{"compound": "Al₃Ga₃AsP₅", "space_group": "Cm", "method": "PBEsol", "hole effective mass (harmonic mean over directions) [mₑ]": 0.259, "energy relative to the composition-weighted average of GaAlAs₂ and GaAlP₂ in their P1 forms [meV/atom]": 3.553}
{"compound": "r-BN", "space_group": "R3m", "system": "sheet, 1-layer", "method": "r²SCAN+rVV10", "hole effective mass (harmonic mean over directions) [mₑ]": 0.645}
{"compound": "NbTaLi₂O₆", "space_group": "R3", "method": "LDA", "hole effective mass (harmonic mean over directions) [mₑ]": 1.911}
{"compound": "Na₄Se₅S", "space_group": "Cm", "method": "LDA", "hole effective mass (harmonic mean over directions) [mₑ]": 0.380, "energy relative to the composition-weighted average of Na₂S₃ and Na₂Se₃ in their Cmc21 forms [meV/atom]": 23.01}
{"compound": "HfZrCl8", "space_group": "P2", "method": "r2SCAN", "remark": "doubtful", "hole effective mass (harmonic mean over directions) [mₑ]": 2.050}
{"compound": "Mg₃CdTe₄", "space_group": "Pm", "method": "LDA", "hole effective mass (harmonic mean over directions) [mₑ]": 0.372}
{"compound": "PtHfS₂Se₂", "space_group": "Pm", "method": "rev-vdW-DF2", "hole effective mass (harmonic mean over directions) [mₑ]": 0.797, "modulus of rigidity (Hill average) [GPa]": 22.44, "VRH-averaged elastic modulus E [GPa]": 56.25, "Poisson's ratio (Hill)": 0.253}
{"compound": "SnTi₂GeO₈", "space_group": "Immm", "method": "PBEsol", "hole effective mass (harmonic mean over directions) [mₑ]": 1.627, "modulus of rigidity (Hill average) [GPa]": 104.5, "VRH-averaged elastic modulus E [GPa]": 269.5, "ω_max(Γ) of the simulation cell [cm^-1]": 784.5, "Poisson's ratio (Hill)": 0.290, "polycrystalline longitudinal elastic wave velocity v_l [km s⁻¹]": 8.074}